HSE (33% exact exchange) defect energies in mass action run on SnSe:Na (N_Na = 10^18.92 cm⁻³, T_growth = 350 °C, anion share = 1) finished: log₁₀ of the hole density in cm⁻³ = 18.93, log₁₀ of the concentration of compensating charges in cm⁻³ = 13.68, common logarithm of the solubility per cubic centimeter = 19.02, dopant supersaturation = -0.0258 eV
VASP (PBEsol with hybrid band edges) run on 10^19.95 cm⁻³ Al-doped 4H-SiC from growth at 2200 °C and anion share 1 finished: log₁₀ of the hole density in cm⁻³ = 17.56, acceptor ionization energy = 0.354 eV, log₁₀ of the concentration of compensating charges in cm⁻³ = 17.3, dopant supersaturation = -0.329 eV
VASP (PBEsol with hybrid band edges) run on germanium containing 10^18 gallium atoms per cm³ and grown at 900 °C finished: log₁₀ of the hole density in cm⁻³ = 18.00, acceptor ionization energy = 0.00817 eV, dopant supersaturation = -1.19 eV
HSE (25% exact exchange in Si, 33% in Ge) defect energies with mass action run on Si, doped with 10^18 cm⁻³ Ga, grown at 900 °C finished: log₁₀ of the hole density in cm⁻³ = 17.85
HSE (25% exact exchange in Si, 33% in Ge) defect energies with mass action run on silicon containing 10^19.8 boron atoms per cm³ and grown at 1000 °C finished: log₁₀ of the hole density in cm⁻³ = 19.80, dopant supersaturation = 0.255 eV
VASP (PBEsol with hybrid band edges) run on SnO:Li (N_Li = 10^17.65 cm⁻³, T_growth = 475 °C, anion share = 1) finished: log₁₀ of the hole density in cm⁻³ = 17.63, acceptor ionization energy = 0.0606 eV, dopant supersaturation = -0.215 eV
VASP (PBEsol with hybrid band edges) run on WSe2:Ta (N_Ta = 10^17.1 cm⁻³, T_growth = 1100 °C, anion share = 0.3) finished: log₁₀ of the hole density in cm⁻³ = 16.66, acceptor ionization energy = 0.158 eV, common logarithm of the solubility per cubic centimeter = 20.84, dopant supersaturation = -1.65 eV
VASP (PBEsol with hybrid band edges) run on CuI:Se (N_Se = 10^16.5 cm⁻³, T_growth = 200 °C, anion share = 0.7) finished: log₁₀ of the hole density in cm⁻³ = 18.55, acceptor ionization energy = 0.375 eV, common logarithm of the solubility per cubic centimeter = 15.09, dopant supersaturation = 0.0661 eV